Relaxed structures from a DFT study of S on O's site next to Sc on Hf's site in HfO2 (P21/c)

They can include metastable forms and reference structures, such as a clean host or a free molecule. Learned potentials proposed many of the starting structures, and made any amorphous part.

A periodic cell (Hf47O95SSc, charge +3), relaxed in HSE06:
144
Lattice="-4.2463 10.3485 -5.2284 4.2463 10.3485 5.2284 11.134 -5.1742 -5.2284" pbc="T T T"
Sc 7.351 7.578 -8.86
O 6.069 6.37 -7.891
O 6.697 3.913 -7.748
O 6.614 9.1 -7.702
O 8.509 6.986 -7.194
O 8.529 1.719 -7.052
O 3.346 6.904 -7.017
Hf 5.11 2.802 -6.757
Hf 0.005 7.965 -6.756
Hf 5.061 7.964 -6.707
Hf 7.325 0.212 -6.334
Hf 2.205 5.384 -6.325
Hf 7.349 5.416 -6.34
Hf 7.318 10.545 -6.307
Hf 2.262 10.553 -6.338
O 9.075 4.339 -6.059
O 9.06 9.448 -6.093
O 9.015 -0.882 -6.047
O 3.909 4.274 -6.001
O -1.19 9.518 -6.032
O 3.939 9.48 -6.001
O 0.729 11.624 -5.369
O 10.883 11.682 -5.355
O 10.894 -3.898 -5.33
O 5.755 1.344 -5.345
O 10.916 1.353 -5.331
O 0.637 6.479 -5.335
O 5.763 6.5 -5.314
O 10.921 6.493 -5.306
O 5.758 11.671 -5.331
O 6.264 3.865 -5.143
O 1.152 8.959 -5.117
O 6.244 9.016 -5.099
O 8.07 0.889 -4.455
O 8.127 6.112 -4.497
O 2.95 6.002 -4.407
O 2.962 11.214 -4.402
O 8.082 11.215 -4.44
O -2.063 11.254 -4.378
Hf 9.795 10.138 -4.158
Hf 9.752 -0.2 -4.14
Hf 4.683 4.959 -4.15
Hf 9.801 4.957 -4.136
Hf -0.316 10.024 -4.118
Hf 4.683 10.139 -4.118
Hf 9.75 15.286 -4.134
Hf 6.925 2.388 -3.742
Hf 12.009 2.361 -3.698
Hf 1.8 7.492 -3.679
Hf 12.052 7.543 -3.671
Hf 6.909 7.562 -3.708
Hf 1.767 12.694 -3.716
Hf 6.889 12.706 -3.694
Hf 12.021 12.721 -3.681
O 8.613 -1.733 -3.413
O 8.626 3.472 -3.428
O 3.501 8.607 -3.411
O -1.622 8.651 -3.432
O 8.626 8.655 -3.419
O 3.431 13.843 -3.409
O 8.602 13.793 -3.405
O 3.497 3.416 -3.334
O 5.327 1.298 -2.732
O 10.44 1.254 -2.726
O 0.193 6.413 -2.715
O 5.342 6.437 -2.716
O 10.468 6.423 -2.718
O 0.17 11.56 -2.728
O 5.307 11.616 -2.714
O 10.453 11.598 -2.739
O 0.301 14.21 -2.653
O 5.309 16.789 -2.73
O 5.807 -1.232 -2.509
O 0.701 3.908 -2.495
O 10.948 3.898 -2.508
O 5.868 3.954 -2.536
O 0.718 9.055 -2.495
O 5.813 9.112 -2.488
O 10.944 9.088 -2.518
O 5.778 14.27 -2.506
O 7.643 1.724 -1.831
O 12.744 1.703 -1.816
O 2.515 6.872 -1.758
O 7.678 6.902 -1.841
O 12.797 6.861 -1.811
O 2.454 12.098 -1.813
O 7.632 12.057 -1.796
O 2.518 17.247 -1.794
Hf -0.899 2.805 -1.503
Hf 4.446 2.843 -1.537
Hf 9.376 2.79 -1.528
Hf -0.897 7.98 -1.52
Hf 4.243 7.989 -1.549
Hf 9.377 7.998 -1.528
Hf 4.201 13.152 -1.547
Hf -0.901 13.041 -1.403
O 2.438 1.928 -1.288
Hf 1.233 0.047 -1.082
Hf 1.294 5.372 -1.074
Hf 6.544 5.42 -1.112
Hf 11.574 5.381 -1.087
Hf 1.357 10.537 -1.07
Hf 6.457 10.57 -1.063
Hf 1.307 15.745 -1.08
O 3.074 4.317 -0.795
O 8.21 4.31 -0.814
O 13.307 4.282 -0.808
O 3.083 9.502 -0.816
O 8.166 9.484 -0.773
O 3.001 14.644 -0.809
O 4.91 6.518 -0.114
O 10.011 6.512 -0.115
O 4.875 11.698 -0.11
O 10.496 3.833 0.117
O 0.124 3.874 0.102
O 5.439 3.864 0.067
O 0.238 9.025 0.113
O 5.371 9.016 0.124
O 10.489 9.03 0.106
O 0.249 14.178 0.098
O 5.332 14.19 0.099
O 0.255 19.366 0.108
S 2.567 2.367 0.275
O 12.308 6.036 0.805
O 7.214 6.069 0.784
O 2.097 11.21 0.81
O 2.048 16.393 0.78
O 2.043 5.878 0.905
O 7.169 11.238 0.904
Hf 3.911 5.134 0.98
Hf 8.93 4.96 1.086
Hf 3.807 10.131 1.08
Hf 8.923 10.159 1.088
Hf 3.763 15.325 1.079
Hf 6.078 7.575 1.54
Hf 11.133 7.553 1.517
Hf 5.98 12.806 1.463
O 2.63 8.576 1.766
O 7.749 8.656 1.839
O 2.643 13.79 1.823
O 4.497 6.438 2.493
O 4.605 11.584 2.529
O 4.896 9.064 2.725
Hf 3.297 7.937 3.684

A periodic cell (Hf47O95SSc, charge +1), relaxed in HSE06:
144
Lattice="-4.2463 10.3485 -5.2284 4.2463 10.3485 5.2284 11.134 -5.1742 -5.2284" pbc="T T T"
Sc 7.622 7.814 -8.944
O 6.135 6.451 -7.883
O 6.616 3.838 -7.712
O 6.639 9.139 -7.721
O 8.632 6.809 -7.183
O 8.514 1.711 -7.047
O 3.367 6.898 -7.028
Hf 5.068 2.774 -6.762
Hf -0.025 8 -6.736
Hf 5.1 7.958 -6.746
Hf 7.309 0.213 -6.326
Hf 7.254 5.3 -6.304
Hf 2.205 5.386 -6.319
Hf 2.25 10.572 -6.341
Hf 7.325 10.572 -6.315
O 9.012 -0.879 -6.033
O 3.921 4.281 -6.012
O 9.027 4.256 -6.021
O 9.031 9.409 -6.039
O 3.942 9.493 -6.032
O -1.212 9.583 -5.898
O 11.009 -3.826 -5.352
O 10.902 6.538 -5.366
O 5.743 1.337 -5.338
O 10.883 1.363 -5.344
O 0.636 6.495 -5.336
O 5.742 6.489 -5.31
O 0.643 11.645 -5.324
O 5.77 11.684 -5.347
O 10.899 11.7 -5.341
O 6.243 3.852 -5.109
O 1.201 8.962 -5.139
O 6.247 9.008 -5.114
O 8.114 6.113 -4.529
O 8.095 11.231 -4.455
O 8.058 0.908 -4.445
O 2.952 6.008 -4.419
O 2.953 11.211 -4.427
Hf 9.797 4.975 -4.164
Hf 9.747 -0.171 -4.148
Hf 4.663 4.946 -4.12
Hf -0.202 10.057 -4.098
Hf 4.679 10.125 -4.139
Hf 9.791 10.123 -4.144
Hf 9.827 15.336 -4.106
Hf 6.891 2.389 -3.69
Hf 12.014 2.386 -3.715
Hf 1.811 7.49 -3.689
Hf 6.899 7.538 -3.706
Hf 12.027 7.552 -3.697
Hf 1.822 12.736 -3.707
Hf 6.898 12.721 -3.716
Hf 12.048 12.698 -3.703
O -1.498 8.47 -3.506
O 8.599 -1.693 -3.408
O 3.487 3.434 -3.389
O 8.595 3.515 -3.397
O 3.509 8.613 -3.423
O 8.6 8.657 -3.394
O -1.61 13.783 -3.441
O 3.514 13.821 -3.413
O 8.595 13.83 -3.423
S -2.406 10.859 -3.196
O 5.329 1.267 -2.718
O 10.444 1.285 -2.736
O 0.226 6.398 -2.713
O 5.332 6.423 -2.719
O 10.461 6.429 -2.737
O 0.283 11.604 -2.727
O 5.321 11.605 -2.735
O 10.448 11.57 -2.734
O 5.301 16.806 -2.719
O 5.792 -1.242 -2.502
O 0.682 3.897 -2.5
O 5.796 3.916 -2.492
O 10.943 3.926 -2.506
O 0.742 9.074 -2.494
O 5.809 9.088 -2.495
O 10.927 9.074 -2.508
O 0.712 14.284 -2.501
O 5.819 14.279 -2.507
O 7.657 1.72 -1.826
O 12.769 1.702 -1.825
O 7.664 6.846 -1.845
O 2.536 6.876 -1.81
O 12.785 6.877 -1.822
O 7.631 12.026 -1.843
O 2.541 12.08 -1.803
O 2.503 17.284 -1.78
O 2.481 1.706 -1.725
Hf -0.899 2.816 -1.522
Hf 4.221 2.787 -1.509
Hf 9.371 2.826 -1.532
Hf -0.901 7.956 -1.538
Hf 4.246 7.965 -1.527
Hf 9.355 7.97 -1.529
Hf -0.797 13.223 -1.549
Hf 4.255 13.151 -1.525
Hf 1.263 0.165 -1.177
Hf 1.325 5.387 -1.085
Hf 6.461 5.382 -1.084
Hf 11.608 5.39 -1.084
Hf 1.358 10.58 -1.073
Hf 6.451 10.55 -1.082
Hf 1.358 15.756 -1.078
O 3.05 4.307 -0.808
O 8.17 4.292 -0.777
O 13.345 4.313 -0.785
O 8.154 9.44 -0.768
O 3.061 9.474 -0.809
O 3.071 14.664 -0.812
O 4.898 6.497 -0.114
O 10.032 6.504 -0.113
O 4.891 11.672 -0.117
O 5.362 3.826 0.113
O 0.168 3.932 0.073
O 10.501 3.851 0.104
O 0.235 9.046 0.101
O 5.363 9.005 0.121
O 10.48 9.023 0.115
O 0.247 14.215 0.101
O 5.372 14.176 0.119
O 0.3 19.405 0.143
O 2.064 6.051 0.798
O 7.218 6.071 0.803
O 12.357 6.073 0.797
O 2.075 11.225 0.797
O 7.197 11.229 0.81
O 2.055 16.343 0.816
Hf 3.776 4.957 1.073
Hf 8.935 4.973 1.086
Hf 3.781 10.127 1.066
Hf 8.913 10.14 1.094
Hf 3.799 15.298 1.087
Hf 6.021 7.538 1.525
Hf 11.145 7.555 1.529
Hf 6.013 12.721 1.537
O 2.606 8.633 1.813
O 2.618 13.799 1.814
O 7.696 8.688 1.881
O 4.454 6.432 2.497
O 4.444 11.587 2.479
O 4.907 9.09 2.721
Hf 3.327 7.959 3.701

A periodic cell (Hf47O95SSc, charge -1), relaxed in HSE06:
144
Lattice="-4.2463 10.3485 -5.2284 4.2463 10.3485 5.2284 11.134 -5.1742 -5.2284" pbc="T T T"
Hf 7.756 7.581 -8.964
O 6.12 6.477 -8.079
O 6.656 9.173 -7.784
O 6.625 3.866 -7.724
O 8.517 1.706 -7.031
O 3.4 6.879 -7.036
Hf 5.067 2.765 -6.756
Hf 5.185 7.912 -6.767
Hf -0.003 7.989 -6.753
S 8.244 7.172 -6.532
Hf 7.331 0.198 -6.32
Hf 2.216 5.39 -6.317
Hf 2.232 10.528 -6.299
Hf 7.376 10.564 -6.333
Sc 7.226 5.086 -6.147
O 9.239 9.694 -6.11
O 9.058 -0.879 -6.032
O 3.902 4.279 -6.022
O 9.063 4.257 -5.974
O 3.938 9.435 -6.031
O -1.194 9.481 -6.006
O 10.905 -3.832 -5.379
O 5.751 1.279 -5.353
O 10.892 1.334 -5.339
O 5.664 6.447 -5.298
O 0.637 6.515 -5.346
O 10.942 6.531 -5.319
O 0.648 11.671 -5.329
O 5.781 11.665 -5.35
O 10.929 11.73 -5.316
O 6.137 3.721 -5.059
O 1.115 9.017 -5.104
O 6.255 9.014 -5.136
O 8.049 0.84 -4.417
O 2.912 6.018 -4.402
O -2.182 11.236 -4.382
O 2.963 11.197 -4.417
O 8.068 11.194 -4.408
Hf 4.692 10.099 -4.159
Hf 9.803 10.149 -4.151
Hf 9.785 -0.205 -4.137
Hf 9.755 4.937 -4.118
Hf 4.652 4.961 -4.119
O 7.937 5.783 -4.144
Hf -0.461 10.15 -4.123
Hf 9.788 15.312 -4.126
Hf 6.927 7.48 -3.766
Hf 6.888 2.331 -3.67
Hf 12.026 2.388 -3.701
Hf 1.769 7.547 -3.695
Hf 12.034 7.537 -3.687
Hf 1.801 12.715 -3.721
Hf 6.879 12.712 -3.712
Hf 12.016 12.742 -3.677
O 8.657 8.579 -3.49
O 8.605 -1.71 -3.415
O 8.654 3.347 -3.42
O 3.477 3.446 -3.389
O 3.49 8.621 -3.415
O -1.643 8.652 -3.392
O -1.583 13.784 -3.406
O 3.518 13.788 -3.441
O 8.584 13.8 -3.423
O 5.319 1.235 -2.717
O 10.463 1.278 -2.727
O 0.206 6.432 -2.725
O 5.311 6.422 -2.706
O 10.452 6.43 -2.723
O 0.209 11.638 -2.709
O 5.311 11.593 -2.737
O 10.445 11.587 -2.725
O 5.322 16.778 -2.729
O 5.804 -1.263 -2.498
O 0.684 3.924 -2.499
O 5.8 3.906 -2.48
O 10.922 3.93 -2.504
O 0.674 9.111 -2.497
O 5.812 9.08 -2.525
O 10.937 9.085 -2.508
O 0.777 14.334 -2.53
O 5.803 14.266 -2.504
O 2.513 1.708 -1.798
O 7.632 1.701 -1.776
O 12.743 1.782 -1.791
O 2.512 6.899 -1.798
O 12.772 6.888 -1.815
O 7.599 6.955 -1.775
O 7.61 12.047 -1.825
O 2.507 12.085 -1.804
O 2.526 17.264 -1.818
Hf -0.89 2.808 -1.537
Hf 4.235 2.797 -1.514
Hf 9.365 2.783 -1.526
Hf -0.897 7.986 -1.512
Hf 4.25 7.967 -1.539
Hf 9.349 7.966 -1.542
Hf -0.697 13.249 -1.499
Hf 4.237 13.151 -1.53
Hf 1.329 0.217 -1.077
Hf 1.334 5.397 -1.083
Hf 6.468 5.396 -1.102
Hf 11.579 5.39 -1.089
Hf 6.446 10.543 -1.104
Hf 1.344 10.559 -1.069
Hf 1.366 15.794 -1.072
O 3.05 4.305 -0.793
O 8.189 4.318 -0.828
O 13.311 4.323 -0.811
O 3.07 9.484 -0.809
O 8.186 9.49 -0.83
O 3.072 14.676 -0.813
O 4.887 6.504 -0.106
O 9.997 6.5 -0.123
O 4.89 11.674 -0.125
O 5.367 3.836 0.109
O 10.487 3.835 0.106
O 0.239 3.855 0.102
O 0.267 9.02 0.114
O 5.376 9.01 0.106
O 10.484 8.995 0.107
O 0.311 14.22 0.122
O 5.361 14.181 0.115
O 0.242 19.394 0.127
O 2.068 6.042 0.819
O 7.194 6.033 0.81
O 12.297 6.032 0.794
O 2.101 11.222 0.811
O 7.198 11.214 0.793
O 2.1 16.425 0.809
Hf 3.797 4.964 1.089
Hf 8.925 4.967 1.077
Hf 3.806 10.134 1.083
Hf 8.919 10.128 1.072
Hf 3.803 15.313 1.087
Hf 6.02 7.546 1.521
Hf 11.158 7.546 1.535
Hf 6.024 12.714 1.527
O 2.626 8.636 1.807
O 7.736 8.636 1.808
O 2.62 13.813 1.806
O 4.444 6.454 2.511
O 4.455 11.607 2.488
O 4.936 9.104 2.731
Hf 3.354 7.994 3.708

A periodic cell (Hf47O95SSc, charge +3), relaxed in DD-r2SCAN (22% exact exchange):
144
Lattice="-4.2408 10.328 -5.2028 4.2408 10.328 5.2028 11.0645 -5.164 -5.2028" pbc="T T T"
Sc 7.278 7.566 -8.812
O 6.005 6.352 -7.843
O 6.646 3.907 -7.712
O 6.556 9.087 -7.662
O 8.435 6.98 -7.145
O 8.45 1.737 -6.997
O 3.289 6.913 -6.96
Hf 5.065 2.792 -6.722
Hf -0.017 7.944 -6.722
Hf 5.013 7.945 -6.668
Hf 7.267 0.208 -6.302
Hf 2.171 5.369 -6.292
Hf 7.29 5.399 -6.306
Hf 2.227 10.529 -6.307
Hf 7.261 10.521 -6.275
O 9.007 9.444 -6.076
O 8.967 -0.858 -6.038
O 3.884 4.286 -5.988
O 9.025 4.348 -6.043
O -1.191 9.52 -6.019
O 3.916 9.485 -5.99
O 10.819 -3.891 -5.298
O 5.703 1.343 -5.313
O 10.838 1.35 -5.298
O 0.609 6.468 -5.302
O 5.711 6.489 -5.28
O 10.845 6.481 -5.272
O 0.703 11.602 -5.338
O 5.706 11.649 -5.297
O 10.806 11.66 -5.323
O 6.221 3.855 -5.12
O 1.136 8.94 -5.097
O 6.201 8.995 -5.075
O 8.058 6.079 -4.454
O 7.997 0.861 -4.409
O 2.904 5.967 -4.365
O 2.914 11.166 -4.356
O 8.014 11.172 -4.398
O -2.07 11.231 -4.346
Hf 9.692 -0.197 -4.118
Hf 9.741 4.948 -4.112
Hf 4.646 4.952 -4.126
Hf -0.323 10.008 -4.098
Hf 4.646 10.121 -4.094
Hf 9.734 10.12 -4.134
Hf 9.69 15.256 -4.112
Hf 6.877 2.384 -3.723
Hf 11.938 2.357 -3.679
Hf 1.777 7.479 -3.66
Hf 6.859 7.549 -3.686
Hf 11.978 7.53 -3.652
Hf 1.745 12.672 -3.694
Hf 6.841 12.683 -3.674
Hf 11.949 12.697 -3.664
O 8.577 -1.756 -3.416
O 8.586 3.442 -3.428
O -1.616 8.62 -3.43
O 3.488 8.566 -3.412
O 8.586 8.615 -3.418
O 8.564 13.742 -3.406
O 3.421 13.79 -3.409
O 3.478 3.392 -3.33
O 5.287 1.291 -2.714
O 10.372 1.25 -2.706
O 0.174 6.399 -2.695
O 5.298 6.419 -2.695
O 10.4 6.407 -2.698
O 0.15 11.537 -2.71
O 5.265 11.589 -2.692
O 10.386 11.573 -2.719
O 5.266 16.751 -2.709
O 0.308 14.181 -2.635
O 5.775 -1.229 -2.5
O 0.696 3.902 -2.485
O 5.834 3.946 -2.525
O 10.892 3.892 -2.499
O 0.712 9.04 -2.487
O 5.78 9.094 -2.478
O 10.886 9.072 -2.508
O 5.748 14.241 -2.496
O 7.581 1.743 -1.799
O 12.661 1.72 -1.787
O 7.615 6.911 -1.808
O 12.71 6.869 -1.781
O 2.416 12.098 -1.78
O 7.573 12.053 -1.767
O 2.481 17.233 -1.764
O 2.479 6.88 -1.728
Hf -0.899 2.795 -1.496
Hf 4.418 2.835 -1.529
Hf 9.325 2.78 -1.518
Hf -0.898 7.961 -1.51
Hf 4.216 7.969 -1.537
Hf 9.326 7.977 -1.518
Hf 4.175 13.122 -1.536
Hf -0.902 13.013 -1.393
O 2.411 1.937 -1.272
Hf 1.223 0.048 -1.08
Hf 1.281 5.357 -1.067
Hf 6.504 5.406 -1.104
Hf 11.511 5.365 -1.08
Hf 1.343 10.513 -1.063
Hf 6.419 10.544 -1.057
Hf 1.292 15.707 -1.077
O 3.07 4.329 -0.809
O 8.18 4.323 -0.828
O 13.253 4.294 -0.823
O 3.079 9.506 -0.831
O 8.136 9.485 -0.784
O 2.998 14.637 -0.823
O 4.877 6.506 -0.106
O 9.954 6.5 -0.107
O 4.843 11.675 -0.101
O 10.449 3.822 0.112
O 0.124 3.864 0.098
O 5.415 3.852 0.068
O 0.242 9.003 0.109
O 5.349 8.995 0.12
O 10.442 9.009 0.103
O 0.252 14.147 0.095
O 5.311 14.159 0.095
O 0.26 19.324 0.105
S 2.549 2.357 0.287
O 7.163 6.032 0.802
O 12.231 6 0.822
O 2.071 11.164 0.828
O 2.024 16.338 0.797
O 2.018 5.842 0.922
O 7.121 11.195 0.92
Hf 3.886 5.119 0.981
Hf 8.89 4.952 1.083
Hf 3.79 10.113 1.077
Hf 8.881 10.141 1.085
Hf 3.747 15.297 1.077
Hf 11.08 7.54 1.511
Hf 6.046 7.56 1.532
Hf 5.952 12.781 1.458
O 2.636 8.535 1.738
O 7.729 8.615 1.812
O 2.65 13.737 1.795
O 4.471 6.421 2.487
O 4.577 11.563 2.524
O 4.884 9.049 2.707
Hf 3.293 7.917 3.668

A periodic cell (Hf47O95SSc, charge +1), relaxed in DD-r2SCAN (22% exact exchange):
144
Lattice="-4.2408 10.328 -5.2028 4.2408 10.328 5.2028 11.0645 -5.164 -5.2028" pbc="T T T"
Sc 7.557 7.801 -8.907
O 6.076 6.438 -7.841
O 6.563 3.833 -7.676
O 6.587 9.126 -7.686
O 8.567 6.794 -7.152
O 8.439 1.727 -6.998
O 3.315 6.907 -6.975
Hf 5.024 2.768 -6.728
Hf 5.054 7.943 -6.711
Hf -0.046 7.983 -6.701
Hf 7.252 0.213 -6.295
Hf 7.198 5.29 -6.274
Hf 2.174 5.375 -6.288
Hf 2.218 10.55 -6.312
Hf 7.267 10.551 -6.284
O 8.961 -0.855 -6.02
O 3.896 4.295 -5.999
O 8.973 4.261 -6.001
O 8.974 9.401 -6.023
O 3.919 9.498 -6.02
O -1.216 9.577 -5.88
O 10.925 -3.817 -5.321
O 5.692 1.339 -5.307
O 10.807 1.364 -5.312
O 0.61 6.487 -5.304
O 5.692 6.481 -5.28
O 10.825 6.528 -5.337
O 0.62 11.628 -5.296
O 5.717 11.666 -5.315
O 10.821 11.679 -5.31
O 6.2 3.845 -5.085
O 1.186 8.946 -5.12
O 6.205 8.991 -5.092
O 8.051 6.094 -4.497
O 7.991 0.891 -4.405
O 2.907 5.978 -4.378
O 2.908 11.168 -4.385
O 8.028 11.194 -4.417
Hf 9.689 -0.165 -4.127
Hf 4.627 4.941 -4.097
Hf 9.738 4.97 -4.143
Hf -0.209 10.042 -4.081
Hf 4.644 10.111 -4.117
Hf 9.731 10.109 -4.123
Hf 9.764 15.31 -4.086
Hf 6.843 2.391 -3.671
Hf 11.942 2.387 -3.697
Hf 1.789 7.482 -3.671
Hf 6.851 7.53 -3.687
Hf 11.954 7.542 -3.68
Hf 1.8 12.717 -3.69
Hf 6.85 12.702 -3.698
Hf 11.977 12.68 -3.684
O -1.491 8.443 -3.501
O 8.56 -1.706 -3.409
O 3.472 3.411 -3.389
O 8.551 3.497 -3.393
O 3.496 8.577 -3.425
O 8.557 8.628 -3.39
O -1.602 13.744 -3.44
O 3.502 13.774 -3.415
O 8.554 13.786 -3.423
S -2.404 10.842 -3.193
O 5.287 1.265 -2.701
O 10.377 1.284 -2.718
O 0.21 6.386 -2.695
O 5.29 6.411 -2.7
O 10.394 6.418 -2.719
O 10.38 11.55 -2.715
O 0.27 11.582 -2.71
O 5.279 11.582 -2.716
O 5.26 16.774 -2.7
O 5.761 -1.235 -2.494
O 0.676 3.895 -2.493
O 5.764 3.913 -2.483
O 10.887 3.923 -2.499
O 0.737 9.06 -2.486
O 5.778 9.075 -2.487
O 10.871 9.062 -2.501
O 0.705 14.259 -2.494
O 5.789 14.256 -2.499
O 7.598 1.74 -1.797
O 12.688 1.718 -1.799
O 2.501 6.887 -1.783
O 7.607 6.852 -1.819
O 12.701 6.886 -1.797
O 7.572 12.024 -1.816
O 2.507 12.082 -1.774
O 2.468 17.272 -1.752
O 2.451 1.723 -1.702
Hf -0.9 2.81 -1.515
Hf 4.195 2.781 -1.5
Hf 9.32 2.821 -1.522
Hf -0.9 7.94 -1.53
Hf 4.221 7.95 -1.518
Hf 9.306 7.954 -1.521
Hf 4.23 13.125 -1.517
Hf -0.797 13.193 -1.545
Hf 1.252 0.168 -1.169
Hf 1.313 5.377 -1.081
Hf 6.422 5.371 -1.077
Hf 11.544 5.38 -1.08
Hf 6.413 10.529 -1.076
Hf 1.347 10.559 -1.069
Hf 1.345 15.724 -1.073
O 3.046 4.322 -0.823
O 8.139 4.305 -0.787
O 13.288 4.326 -0.799
O 8.122 9.442 -0.779
O 3.058 9.48 -0.823
O 3.067 14.66 -0.827
O 4.866 6.49 -0.108
O 9.974 6.496 -0.107
O 4.859 11.654 -0.11
O 5.341 3.821 0.109
O 10.454 3.844 0.099
O 0.171 3.925 0.066
O 0.239 9.028 0.096
O 5.341 8.988 0.117
O 10.434 9.006 0.11
O 0.25 14.186 0.094
O 5.351 14.15 0.113
O 0.302 19.367 0.139
O 2.041 6.022 0.81
O 7.169 6.042 0.819
O 12.282 6.044 0.81
O 2.051 11.184 0.812
O 7.149 11.19 0.824
O 2.031 16.295 0.829
Hf 3.761 4.953 1.068
Hf 8.895 4.969 1.083
Hf 3.766 10.114 1.063
Hf 8.873 10.125 1.089
Hf 3.783 15.275 1.082
Hf 5.991 7.529 1.519
Hf 11.091 7.546 1.522
Hf 5.984 12.702 1.528
O 2.612 8.599 1.787
O 2.623 13.754 1.786
O 7.675 8.655 1.858
O 4.431 6.42 2.491
O 4.421 11.567 2.473
O 4.896 9.077 2.703
Hf 3.323 7.944 3.685

A periodic cell (Hf47O95SSc, charge -1), relaxed in DD-r2SCAN (22% exact exchange):
144
Lattice="-4.2408 10.328 -5.2028 4.2408 10.328 5.2028 11.0645 -5.164 -5.2028" pbc="T T T"
Hf 7.689 7.566 -8.913
O 6.07 6.445 -8.015
O 6.571 3.853 -7.695
O 6.601 9.151 -7.749
O 8.437 1.721 -6.977
O 3.344 6.884 -6.984
Hf 5.022 2.754 -6.722
Hf 5.131 7.896 -6.73
Hf -0.024 7.968 -6.718
S 8.179 7.176 -6.47
Hf 7.272 0.193 -6.289
Hf 2.181 5.374 -6.285
Hf 2.195 10.506 -6.27
Hf 7.318 10.538 -6.301
Sc 7.159 5.086 -6.136
O 9.189 9.692 -6.097
O 9.009 -0.857 -6.019
O 3.876 4.289 -6.011
O 9.005 4.273 -5.964
O 3.908 9.437 -6.02
O -1.197 9.48 -5.993
O 10.825 -3.825 -5.339
O 5.7 1.278 -5.321
O 10.813 1.332 -5.306
O 5.61 6.44 -5.267
O 0.609 6.502 -5.313
O 10.867 6.516 -5.287
O 0.619 11.649 -5.299
O 5.728 11.644 -5.318
O 10.852 11.706 -5.284
O 1.097 8.996 -5.083
O 6.205 8.999 -5.113
O 6.094 3.713 -5.042
O 7.979 0.814 -4.375
O 2.868 5.985 -4.362
O 7.999 11.149 -4.369
O 2.917 11.155 -4.379
O -2.199 11.195 -4.343
Hf 9.724 -0.203 -4.116
Hf 9.685 4.933 -4.1
Hf 4.616 4.952 -4.098
O 7.863 5.753 -4.099
Hf -0.472 10.131 -4.102
Hf 4.653 10.082 -4.137
Hf 9.742 10.13 -4.13
Hf 9.727 15.28 -4.105
Hf 6.84 2.332 -3.655
Hf 11.95 2.386 -3.682
Hf 1.744 7.533 -3.676
Hf 6.878 7.47 -3.748
Hf 11.961 7.522 -3.667
Hf 1.777 12.692 -3.704
Hf 6.83 12.687 -3.695
Hf 11.942 12.717 -3.659
O 8.613 8.547 -3.484
O 8.567 -1.734 -3.419
O 8.614 3.318 -3.424
O 3.46 3.417 -3.39
O -1.635 8.614 -3.392
O 3.472 8.583 -3.415
O -1.577 13.736 -3.403
O 3.502 13.739 -3.442
O 8.543 13.749 -3.425
O 5.276 1.23 -2.699
O 10.396 1.269 -2.707
O 0.186 6.416 -2.704
O 5.268 6.406 -2.688
O 10.383 6.415 -2.704
O 0.193 11.611 -2.692
O 5.267 11.565 -2.717
O 10.377 11.559 -2.706
O 5.278 16.741 -2.71
O 5.771 -1.26 -2.491
O 0.677 3.916 -2.489
O 5.766 3.898 -2.474
O 10.863 3.924 -2.497
O 0.666 9.093 -2.488
O 5.78 9.061 -2.517
O 10.88 9.068 -2.5
O 5.77 14.238 -2.496
O 0.769 14.305 -2.523
O 2.477 1.723 -1.771
O 12.656 1.797 -1.762
O 2.477 6.903 -1.77
O 12.687 6.893 -1.785
O 7.548 12.042 -1.797
O 2.472 12.079 -1.777
O 2.491 17.247 -1.791
O 7.571 1.72 -1.75
O 7.541 6.96 -1.749
Hf -0.891 2.796 -1.526
Hf 4.207 2.787 -1.506
Hf 9.313 2.773 -1.519
Hf 4.223 7.946 -1.53
Hf 9.297 7.946 -1.533
Hf -0.903 7.968 -1.501
Hf 4.211 13.119 -1.521
Hf -0.694 13.215 -1.491
Hf 1.313 0.212 -1.07
Hf 1.318 5.382 -1.077
Hf 6.43 5.381 -1.1
Hf 11.514 5.374 -1.084
Hf 1.331 10.532 -1.063
Hf 6.408 10.517 -1.098
Hf 1.352 15.757 -1.067
O 3.042 4.314 -0.805
O 8.159 4.328 -0.843
O 13.255 4.333 -0.825
O 3.064 9.483 -0.821
O 8.154 9.49 -0.841
O 3.065 14.663 -0.826
O 4.853 6.49 -0.1
O 9.94 6.488 -0.116
O 4.856 11.651 -0.118
O 0.242 3.841 0.099
O 5.344 3.826 0.103
O 10.439 3.824 0.101
O 0.265 8.998 0.109
O 5.353 8.987 0.101
O 10.436 8.974 0.102
O 5.338 14.149 0.111
O 0.313 14.186 0.117
O 0.245 19.35 0.121
O 2.042 6.009 0.835
O 7.145 6 0.822
O 12.224 5.997 0.81
O 2.077 11.177 0.827
O 7.148 11.17 0.808
O 2.076 16.369 0.823
Hf 3.779 4.956 1.084
Hf 8.882 4.958 1.073
Hf 3.789 10.114 1.081
Hf 8.877 10.109 1.069
Hf 3.786 15.283 1.084
Hf 5.991 7.531 1.513
Hf 11.102 7.531 1.527
Hf 5.993 12.69 1.521
O 2.629 8.595 1.781
O 7.715 8.597 1.783
O 2.624 13.762 1.782
O 4.421 6.437 2.504
O 4.429 11.579 2.485
O 4.923 9.085 2.713
Hf 3.346 7.972 3.69
